Simulation summary

clean W(110), surface W atom (bonded to 10 W, and to F of the adsorbate; 0.1 Å above the adsorbate-free surface's top heavy atom; one of 4 alike) beside reacted F2 (split into 2 × F (on W)), surface concentration Γ = 0.88 nm⁻² | r2SCAN on r2SCAN+rVV10 geometries (remark: other products may be lower) | Bader charge on W in the ground state 0.26 e | Bader charge on core-ionised W, counting the hole's positive charge -0.29 e
hexagonal osmium (P6₃/mmc, no. 194), vacancy-mediated migration of tungsten, on the Os sublattice, in a pair with one Os vacancy | r²SCAN | Bader charge of W in the lowest-energy configuration 1.07 e | W magnetic moment in the lowest-energy configuration 0.0 μ_B | relaxation volume in the lowest-energy state -2.4 Å^3 | shortest W-Os distance in the lowest-energy state 2.67 Å
monoclinic HfO2(010) between W(110) electrodes with 5.6 more O per nm², W atom (bonded to 1 O at 2.12 Å and 8 W at 2.57 to 3.19 Å; in the electrode's outer plane) in a stack | r²SCAN (remark: one small model of the interface) | Bader charge on W in the ground state 0.10 e
one W atom on substrate-free graphene with a V_6 hole (one C6 ring removed) and one H attached to each of its 6 rim atoms, where the atom settles on the sheet | r2SCAN+rVV10 | Bader effective charge of W, positive for electron loss 0.70 e | Hirshfeld magnetic moment of W 3.69 μ_B | total spin magnetic moment 4 μ_B | minimum W–C distance 2.18 Å
hexagonal tantalum disilicide (P6₂22, no. 180), substitutional tungsten impurity at the silicon site (WSi) | r²SCAN | QTAIM atomic charge q(W) -0.08 e | μ(W) 0.0 μ_B | V_rel 6.7 Å^3 | minimum W-Si distance 2.62 Å | minimum W-Ta distance 2.66 Å
W_i in amorphous Ta₅₀Si₂₀N₃₀, seeded in the largest open-volume sites and relaxed, site-averaged | r²SCAN (remark: a learned potential made the glass) | q_Bader(W) at the lowest-barrier saddle point 0.18 e | W Bader volume in the transition state for the lowest-barrier migration hop 17.0 Å^3 | magnetic moment of W at the saddle point of the jump with the lowest migration barrier 0.0 μ_B | closest-atom distance from W at the transition state of the lowest-barrier diffusion hop 2.14 Å
2H-tungsten(IV) selenide, vacancy–hydrogen complex (V_Se–Hᵢ), 2H phase, at the experimental lattice parameters, q = +1 | r²SCAN | average Bader charge of 3 W atoms 2.2 Å from the defect center 1.05 e | Bader charge on a single Se atom at 3.1 Å from the defect centre -0.49 e | average Bader charge of 6 Se atoms 3.2 Å from the defect center -0.53 e | average Bader charge of 2 W atoms 4.0 Å from the defect center 1.08 e | average Bader charge of 3 Se atoms 4.0 Å from the defect center -0.54 e | average Bader charge of 5 Se atoms 4.4 Å from the defect center -0.50 e
bare CoSi2(111), ending in a Si-Co-Si trilayer, W atom (bonded to 6 C, and to Si of the surface) of intact adsorbed W(CO)6, coverage 0.91 per nm² | r2SCAN on r2SCAN+rVV10 geometries (remark: partly dissociated, with a bond stretched by over 18%; at best metastable, as a reacted form is lower) | Bader charge on W in the ground state 1.49 e | Bader charge on core-ionised W, counting the hole's positive charge 1.15 e | adsorbate's uptake of Bader electrons in response to core ionisation (overstates the charge transfer) 0.90